| Compound | Space group | Theory | Result |
|---|---|---|---|
| ScMg2Pt | F-43m | r2SCAN | NN Mg–Mg separation 2.87 Å; Sc–Pt nearest-neighbor distance 2.87 Å |
| Ni9VSi2 | P4/mmm, no. 123 | r2SCAN | Ni–Si nearest-neighbor distance 2.44 Å; NN Ni–Ni separation 2.45 Å; V–Ni nearest-neighbor distance 2.46 Å |
| ZnAcKS3 | P2_1/m, no. 11 | r2SCAN+rVV10 | Zn–S nearest-neighbor distance 2.27 Å; Ac–S nearest-neighbor distance 2.94 Å; K–S nearest-neighbor distance 3.24 Å |
| CrVB3 | Cmcm, no. 63 | r2SCAN | NN B–B separation 1.70 Å; V–B nearest-neighbor distance 2.21 Å; Cr–B nearest-neighbor distance 2.28 Å |
| Bi3Ba | Pm-3m, no. 221 | r2SCAN+rVV10 | Ba–Bi nearest-neighbor distance 3.61 Å |
| Y2MoSiO8 | I-4 | r2SCAN | Si–O nearest-neighbor distance 1.66 Å; Mo–O nearest-neighbor distance 1.78 Å; Y–O nearest-neighbor distance 2.30 Å |
| Ca2Cu(PO4)2 | P-1 | r2SCAN+U | P–O nearest-neighbor distance 1.53 Å; Cu–O nearest-neighbor distance 1.94 Å; Ca–O nearest-neighbor distance 2.34 Å |
| Ti2CO | I41/amd | r2SCAN | Ti–C nearest-neighbor distance 2.06 Å; Ti–O nearest-neighbor distance 2.14 Å |
| BiAu2Pd5 | I4/mmm, no. 139 | r2SCAN | Pd–Au nearest-neighbor distance 2.81 Å; Pd–Bi nearest-neighbor distance 2.85 Å; NN Pd–Pd separation 2.85 Å |
| SrCuVO4(OH) | P212121 | r2SCAN+U | O–H nearest-neighbor distance 0.98 Å; V–O nearest-neighbor distance 1.70 Å; Cu–O nearest-neighbor distance 1.91 Å; Sr–O nearest-neighbor distance 2.51 Å |
| NbBi4O8Br | Pbcn, no. 60 | r2SCAN | Nb–O nearest-neighbor distance 1.86 Å; Bi–O nearest-neighbor distance 2.21 Å; Bi–Br nearest-neighbor distance 3.45 Å |
| WFe2Ni6 | C2/m | r2SCAN | Fe–Ni nearest-neighbor distance 2.46 Å; NN Ni–Ni separation 2.49 Å; W–Ni nearest-neighbor distance 2.52 Å |